Calculated properties

compound  symmetry  system  theory  result  experiment
hexagonal Li₂Ba₂SbBi  P6̄m2, No. 187  -  TASK  directionally averaged hole effective mass (harmonic mean) 0.296 mₑ  -
monoclinic FeCoNi₄  C2/m, No. 12  -  MACE-MPA-0 (machine-learned potential)  bulk modulus B 198 GPa  -
trigonal Mg₆S₂SeTe₃  P3m1, No. 156  -  SevenNet-l3i5 (machine-learned potential)  min. optical phonon freq. at Γ (imag. as negative) 28.86 1/cm  -
trigonal CrCl₆  P3̄1m, No. 162  -  r2SCAN+D3(BJ)  average volume per atom 21.9 Å^3/atom  -
rhombohedral CrNi₃S₆  R3̄, No. 148  using the CrMn₃S₆ cell parameters  N12  calculated E_g 0.00 eV  -
rhombohedral Mg₃SnSe₂Te₂  R3m, No. 160  (112̄0)-plane biaxial strain: -2.4%  r²SCAN  directionally averaged hole effective mass (harmonic mean) 0.466 mₑ; total energy per atom referenced to zero strain 9.819 meV atom⁻¹; mean in-plane normal stress in the tension-positive convention -2.686 GPa  -
orthorhombic BaRuN₃  Cmcm, No. 63  -  OFR2  average volume per atom 15.7 Å^3/atom  -
rhombohedral PbZrO₃ (lead zirconate)  R3c, No. 161  -  GGA-PBEsol  absorption edge at α = 10 μm⁻¹ 3.711 eV; 589 nm reflectivity 20.78 %; refractive index at 589 nm 2.675; 589 nm extinction coefficient 0.000; refractive index at 193 nm 2.380; 193 nm extinction coefficient 2.125  PbZrO3 (Pbam): refractive index 2.2 (at 589 nm, greatest principal value)